Calculated properties

With DFT-r2SCAN, we obtain for Rh7Te (space group Fm-3m) an orbital-resolved DOS at EF for Rh 4d (eV⁻¹ per Rh atom) of 1.00, an orbital-resolved DOS at EF for Te 5s (eV⁻¹ per Te atom) of 0.049 and an orbital-resolved DOS at EF for Te 5p (eV⁻¹ per Te atom) of 0.081.
With DFT-r2SCAN, we obtain for Ca2Ir3InGa4 (space group P-4m2) an orbital-resolved DOS at EF for Ca 3d (eV⁻¹ per Ca atom) of 0.25, an orbital-resolved DOS at EF for Ir 5d (eV⁻¹ per Ir atom) of 0.48, an orbital-resolved DOS at EF for In 5s (eV⁻¹ per In atom) of 0.044, an orbital-resolved DOS at EF for In 5p (eV⁻¹ per In atom) of 0.25, an orbital-resolved DOS at EF for Ga 4s (eV⁻¹ per Ga atom) of 0.047 and an orbital-resolved DOS at EF for Ga 4p (eV⁻¹ per Ga atom) of 0.32.